Relaxed structures from a DFT study of the aqueous cleavage of the Si-O bond of SiF3-OSi(OH)F2 (a cluster model of SiO2) by water (helped by H3PO4); 3 further explicit waters

They can include metastable forms and fragments. Learned potentials proposed many of the starting structures.

The reactants' complex (5 F, 12 H, 10 O, 1 P and 2 Si atoms, singlet), relaxed in B3LYP-D4 in a continuum of water:
30
pbc="F F F"
O 0.788 -2.11 -1.416
Si -0.337 -2.721 -0.476
F -0.624 -4.211 -0.959
F 0.127 -2.882 1.045
O -1.761 -1.955 -0.486
Si -2.71 -0.681 -0.459
F -4.112 -1.104 -1.071
F -3.029 -0.163 0.999
F -2.203 0.519 -1.352
O -0.522 3.453 -1.876
O -0.228 0.171 0.707
P 1.003 0.968 0.149
O 0.714 2.495 0.128
O 2.153 0.859 1.206
O 1.339 0.409 -1.202
O -0.404 -0.187 3.226
O 0.171 1.396 -3.485
O 2.093 -1.308 2.67
H 1.037 -1.131 -1.374
H -1.483 3.461 -1.748
H -0.35 2.768 -2.576
H -0.34 0.105 1.726
H 0.185 2.877 -0.678
H 2.195 -0.002 1.734
H -0.408 0.621 3.763
H 0.486 -0.581 3.347
H 0.858 1.605 -4.137
H 0.648 0.986 -2.725
H 2.892 -1.567 3.156
H 1.82 -2.094 2.166

The products' complex (5 F, 12 H, 10 O, 1 P and 2 Si atoms, singlet), relaxed in B3LYP-D4 in a continuum of water:
30
pbc="F F F"
O -1.023 1.084 2.806
Si -0.76 -0.494 2.937
F -0.096 -0.755 4.367
F -2.162 -1.275 3.007
O 0.18 -1.155 1.818
Si 2.681 0.457 1.096
F 2.314 0.64 2.629
F 4.126 1.105 0.926
F 2.919 -1.085 0.805
O 1.131 0.71 -2.502
O -2.922 2.588 -0.746
P -1.737 1.528 -0.756
O -2.478 0.173 -0.404
O -1.192 1.514 -2.161
O -0.724 1.862 0.326
O 0.951 -1.896 -2.53
O 1.683 1.156 0.083
O -0.875 -1.935 -0.478
H -0.961 1.468 1.881
H 1.091 -0.298 -2.579
H -0.238 -1.969 -1.233
H -3.312 2.764 0.129
H 1.787 -2.337 -2.305
H 0.126 1.054 -2.401
H 0.666 -2.294 -3.369
H -1.9 -0.645 -0.471
H 0.696 1.432 0.231
H 1.532 0.892 -1.608
H -1.311 -2.801 -0.449
H -0.19 -1.486 0.951

An intermediate (5 F, 12 H, 10 O, 1 P and 2 Si atoms, singlet), relaxed in B3LYP-D4 in a continuum of water:
30
pbc="F F F"
O -0.582 -0.822 -1.983
Si -1.227 0.543 -2.543
F -1.414 0.44 -4.128
F -2.722 0.643 -1.993
O -0.384 1.88 -2.273
Si 0.21 2.703 -0.955
F 1.622 2.273 -0.271
F -0.627 3.912 -0.256
F 0.993 3.796 -1.948
O -1.554 -1.999 0.171
O -1.876 -0.001 1.653
P -0.94 1.161 1.554
O -1.619 2.373 2.312
O 0.418 0.954 2.31
O -0.652 1.535 0.095
O 0.415 -3.262 1.34
O 1.909 -0.928 -1.448
O 1.893 -0.938 1.301
H 0.431 -0.862 -1.797
H 1.437 -1.807 1.417
H -0.81 -2.543 0.591
H -1.712 -1.177 0.797
H -1.124 3.211 2.31
H 1.983 -0.863 -0.464
H 0.163 -3.644 2.197
H 0.809 -3.995 0.836
H -1.201 -1.619 -0.691
H 2.383 -0.157 -1.796
H 1.017 0.225 1.934
H 2.759 -1.031 1.727

An intermediate (5 F, 12 H, 10 O, 1 P and 2 Si atoms, singlet), relaxed in B3LYP-D4 in a continuum of water:
30
pbc="F F F"
O -0.367 -0.896 2.812
Si 0.656 -1.935 2.145
F -0.077 -3.316 1.799
F 1.699 -2.346 3.286
O 1.411 -1.467 0.814
Si 2.373 -0.221 0.269
F 2.571 0.399 1.83
F 2.218 -0.82 -1.334
F 3.981 -0.476 0.166
O 0.211 1.406 -2.457
O -2.103 0.959 -1.34
P -2.287 0.096 -0.054
O -3.848 -0.087 0.089
O -1.789 -1.346 -0.287
O -1.701 0.729 1.178
O -0.128 -1.94 -2.056
O 1.696 1.237 -0.2
O 0.106 2.494 1.235
H -0.904 -0.286 2.238
H 0.391 0.755 -3.156
H 0.228 2.272 -2.896
H -1.179 1.111 -1.729
H 0.747 -1.545 -1.841
H -1.092 -1.554 -1.046
H -0.373 -1.582 -2.924
H -4.32 0.662 0.494
H 1.283 1.273 -1.098
H 0.855 2.007 0.669
H -0.682 1.825 1.242
H 0.424 2.591 2.151

An intermediate (5 F, 12 H, 10 O, 1 P and 2 Si atoms, singlet), relaxed in B3LYP-D4 in a continuum of water:
30
pbc="F F F"
O -1.984 0.791 -1.244
Si -0.598 1.06 -2.035
F -0.122 -0.306 -2.729
F -0.961 2.027 -3.261
O 0.564 1.765 -1.213
Si 1.647 1.285 0.034
F 2.557 0.786 1.396
F 2.609 0.339 -0.986
F 2.622 2.618 -0.164
O -1.93 1.963 1.273
O 1.163 -1.159 2.551
P 0.341 -1.335 1.228
O 0.721 -2.646 0.506
O -1.12 -1.478 1.717
O 0.545 -0.145 0.317
O 0.614 2.266 1.25
O 2.459 -2.35 -1.287
O -2.764 -1.605 -0.288
H -2.26 -0.122 -0.965
H -2.113 1.598 0.378
H -2.389 2.817 1.304
H 1.873 -0.482 2.441
H 1.444 -2.563 -0.253
H -1.808 -1.587 0.976
H 0.935 2.252 2.167
H -0.406 2.152 1.275
H 2.11 -2.571 -2.166
H 2.572 -1.373 -1.286
H -3.712 -1.621 -0.076
H -2.61 -2.378 -0.859

An intermediate (5 F, 12 H, 10 O, 1 P and 2 Si atoms, singlet), relaxed in B3LYP-D4 in a continuum of water:
30
pbc="F F F"
O -2.233 1.544 0.592
Si -0.904 2.382 0.908
F -1.324 3.88 1.275
F -0.243 1.84 2.26
O 0.195 2.479 -0.262
Si 1.173 1.433 -1.092
F 2.634 0.988 -0.51
F 0.654 0.733 -2.47
F 1.873 2.671 -1.954
O 3.015 0.262 2.227
O 1.172 -1.421 1.732
P 0.537 -1.357 0.324
O 1.385 -2.233 -0.626
O -0.874 -1.984 0.416
O 0.428 0.081 -0.166
O -2.474 0.028 -1.504
O 0.88 -2.035 -3.103
O -2.56 -0.895 1.948
H -2.334 0.99 -0.252
H 3.857 -0.145 2.488
H 3.183 0.67 1.358
H 1.942 -0.763 1.947
H 1.163 -2.192 -1.638
H -1.553 -1.546 1.077
H -2.107 -0.83 -1.229
H -3.4 -0.154 -1.729
H 0.07 -2.503 -3.363
H 0.668 -1.087 -3.183
H -2.554 0.042 1.654
H -2.271 -0.88 2.875

An intermediate (5 F, 12 H, 10 O, 1 P and 2 Si atoms, singlet), relaxed in B3LYP-D4 in a continuum of water:
30
pbc="F F F"
O -0.161 0.725 3.472
Si -0.586 -0.554 2.606
F -0.307 -1.929 3.357
F -2.17 -0.486 2.462
O -0.002 -0.627 1.075
Si 1.908 -0.413 0.675
F 2.079 -0.621 2.345
F 3.526 -0.204 0.38
F 1.955 -2.063 0.429
O 1.445 -0.287 -1.091
O -0.608 2.429 0.427
P -1.138 2.149 -1.007
O -2.393 1.202 -0.931
O -1.755 3.545 -1.409
O -0.086 1.629 -1.929
O 0.306 -2.295 -2.417
O 1.591 1.283 0.84
O -1.588 -1.341 -0.744
H 0.779 0.951 3.556
H 1.133 -1.1 -1.58
H -1.033 -1.759 -1.453
H 0.314 1.986 0.626
H 0.594 -3.211 -2.268
H -2.254 3.557 -2.245
H 0.259 -2.186 -3.38
H -2.166 0.228 -0.925
H 0.886 0.495 -1.413
H 2.359 1.851 0.687
H -2.239 -2.004 -0.463
H -0.65 -0.949 0.319

An intermediate (5 F, 12 H, 10 O, 1 P and 2 Si atoms, singlet), relaxed in B3LYP-D4 in a continuum of water:
30
pbc="F F F"
O -2.044 2.313 0.278
Si -0.725 2.313 1.181
F -1.063 1.91 2.698
F -0.262 3.842 1.266
O 0.453 1.368 0.627
Si 2.096 0.963 1.267
F 3.674 0.718 1.785
F 2.661 1.221 -0.263
F 1.964 2.239 2.287
O -0.969 -1.537 1.635
O 0.932 -2.009 -1.613
P -0.318 -1.155 -1.804
O -1.431 -1.626 -0.841
O -0.031 0.356 -1.671
O -0.829 -1.395 -3.258
O 3.158 -0.979 -1.896
O -3.562 0.279 -0.351
O 1.654 -0.551 1.715
H -2.602 1.502 0.072
H -1.642 -1.013 2.103
H -0.97 -2.409 2.064
H 1.907 -1.57 -1.745
H -1.238 -1.613 0.184
H 0.172 0.747 -0.742
H 3.853 -1.533 -1.504
H 3.143 -0.157 -1.364
H -4.084 -0.052 0.396
H -1.628 -0.908 -3.536
H 0.711 -0.801 1.628
H -2.98 -0.464 -0.601

An intermediate (5 F, 12 H, 10 O, 1 P and 2 Si atoms, singlet), relaxed in B3LYP-D4 in a continuum of water:
30
pbc="F F F"
O -2.132 2.291 0.293
Si -0.806 2.319 1.164
F -1.033 1.857 2.675
F -0.329 3.835 1.258
O 0.399 1.392 0.557
Si 2.204 0.955 1.306
F 3.738 0.744 1.863
F 2.694 1.24 -0.216
F 1.929 2.25 2.235
O -0.888 -1.498 1.655
O 0.863 -2.083 -1.7
P -0.333 -1.107 -1.83
O -1.45 -1.619 -0.858
O 0.023 0.333 -1.632
O -0.912 -1.383 -3.27
O 3.189 -1.068 -1.908
O -3.568 0.263 -0.419
O 1.671 -0.514 1.719
H -2.68 1.473 0.048
H -1.555 -1.003 2.159
H -0.85 -2.376 2.071
H 1.811 -1.68 -1.788
H -1.227 -1.586 0.138
H 0.23 0.93 -0.392
H 3.858 -1.61 -1.459
H 3.177 -0.223 -1.423
H -4.129 -0.076 0.296
H -1.657 -0.817 -3.542
H 0.723 -0.768 1.638
H -2.961 -0.472 -0.639

An intermediate (5 F, 12 H, 10 O, 1 P and 2 Si atoms, singlet), relaxed in B3LYP-D4 in a continuum of water:
30
pbc="F F F"
O -1.561 -1.322 1.558
Si -0.312 -0.481 2.198
F -0.883 0.694 3.117
F 0.484 -1.419 3.216
O 0.558 0.032 0.996
Si 1.961 0.934 0.601
F 2.335 1.283 2.189
F 3.185 1.905 0.01
F 2.936 -0.446 0.573
O 0.847 2.438 0.527
O -3.038 0.057 -0.427
P -1.991 0.97 -1.21
O -2.863 1.492 -2.432
O -1.511 2.098 -0.346
O -0.909 0.092 -1.816
O 1.742 -2.72 -0.409
O 1.53 0.595 -1.195
O -0.683 -2.292 -0.941
H -2.162 -1.834 2.125
H -0.109 2.312 0.163
H -0.778 -1.355 -1.364
H -2.647 -0.44 0.327
H 2.261 -3.023 -1.171
H 1.23 3.234 0.122
H 2.194 -1.911 -0.084
H -3.522 2.172 -2.206
H 1.925 1.196 -1.848
H 0.562 0.417 -1.46
H 0.336 -2.464 -0.757
H -1.116 -2.213 -0.059

An intermediate (5 F, 12 H, 10 O, 1 P and 2 Si atoms, singlet), relaxed in B3LYP-D4 in a continuum of water:
30
pbc="F F F"
O 2.394 0.701 1.064
Si 1.795 2.021 0.348
F 2.498 3.298 1.01
F 2.299 2.073 -1.174
O 0.227 2.122 0.434
Si -1.416 2.225 0.049
F -1.869 3.112 1.358
F -1.19 3.5 -0.992
F -2.963 1.975 -0.52
O -3.053 -1.487 0.091
O -0.837 -2.98 0.125
P 0.403 -2.028 0.1
O 1.606 -3.006 0.128
O 0.388 -1.019 1.214
O 0.478 -1.322 -1.307
O -0.912 1.006 -1.638
O -1.629 0.621 0.909
O 3.805 -1.669 0.182
H 1.697 0.013 1.259
H -0.041 -0.482 -1.409
H -3.771 -1.775 0.678
H -1.719 -2.495 0.12
H 2.519 -2.53 0.164
H -0.808 0.078 1.113
H -3.448 -1.441 -0.796
H -0.381 1.501 -2.29
H -1.718 0.745 -2.119
H -2.306 -0.036 0.583
H 4.43 -1.954 0.868
H 3.522 -0.768 0.449

An intermediate (5 F, 12 H, 10 O, 1 P and 2 Si atoms, singlet), relaxed in B3LYP-D4 in a continuum of water:
30
pbc="F F F"
O -0.537 0.945 3.048
Si -0.17 -0.544 2.605
F 0.786 -1.199 3.684
F -1.45 -1.496 2.564
O 0.435 -0.629 1.072
Si 2.104 -0.018 0.354
F 2.659 -0.064 1.918
F 3.495 0.638 -0.255
F 2.509 -1.588 0.029
O 1.276 0.063 -1.25
O -2.762 2.895 -0.812
P -1.713 1.744 -0.502
O -2.643 0.489 -0.197
O -0.809 1.448 -1.667
O -0.982 2.194 0.751
O 0.582 -2.132 -2.55
O 1.476 1.683 0.651
O -1.114 -1.795 -0.475
H -0.849 1.536 2.308
H 1.146 -0.785 -1.764
H -0.629 -2.03 -1.307
H -3.332 2.734 -1.585
H 1.153 -2.917 -2.533
H 0.446 0.655 -1.419
H 0.325 -2.01 -3.479
H -2.205 -0.379 -0.383
H 0.47 1.953 0.668
H 1.994 2.402 0.253
H -1.465 -2.623 -0.109
H -0.197 -1.17 0.382

An intermediate (5 F, 12 H, 10 O, 1 P and 2 Si atoms, singlet), relaxed in B3LYP-D4 in a continuum of water:
30
pbc="F F F"
O 1.692 -1.843 1.507
Si 0.471 -2.87 1.692
F 0.897 -4.341 1.246
F 0.16 -3.007 3.251
O -0.839 -2.462 0.881
Si -2.063 -1.459 0.455
F -3.03 -1.885 1.731
F -3.212 -1.857 -0.612
F -1.978 0.091 0.982
O 0.331 2.201 -3.313
O -0.048 2.031 0.405
P 1.362 1.46 -0.039
O 2.416 1.819 1.044
O 1.799 2.328 -1.246
O 1.263 -0.016 -0.318
O -2.011 0.852 -2.659
O 2.496 0.316 3.108
O -1.069 -0.955 -1.019
H 1.611 -1.148 0.784
H 0.093 3.083 -3.638
H -0.525 1.755 -3.107
H -0.717 1.365 0.67
H 2.429 1.233 1.893
H 1.188 2.287 -2.083
H -2.647 1.44 -2.218
H -1.483 -0.294 -1.66
H 2.218 -0.554 2.748
H 1.822 0.55 3.766
H -0.14 -0.616 -0.822
H -2.484 0.498 -3.431

The products' complex (5 F, 12 H, 10 O, 1 P and 2 Si atoms, singlet), relaxed in B3LYP-D4 in a continuum of water:
30
pbc="F F F"
O -1.194 0.47 2.712
Si -0.621 -1.003 2.968
F 0.583 -0.974 4.025
F -1.771 -1.785 3.773
O -0.115 -1.871 1.722
Si 2.456 0.548 0.104
F 1.99 0.407 1.646
F 3.833 1.341 -0.193
F 3.193 -0.936 0.099
O 1.428 0.233 -1.138
O -2.759 2.637 -1.096
P -1.671 1.573 -0.699
O -2.552 0.302 -0.55
O -0.725 1.423 -1.937
O -0.891 1.933 0.533
O 0.898 -2.173 -2.17
O 1.663 2.281 0.23
O -1.339 -1.97 -0.631
H -1.029 1.005 1.888
H 1.379 -0.691 -1.502
H -0.593 -2.074 -1.276
H -2.465 3.565 -1.075
H 1.441 -2.947 -1.946
H 0.162 0.989 -1.7
H 0.832 -2.174 -3.139
H -2.071 -0.598 -0.609
H 0.662 2.252 0.383
H 1.82 2.885 -0.516
H -1.932 -2.725 -0.768
H -0.612 -1.923 0.86
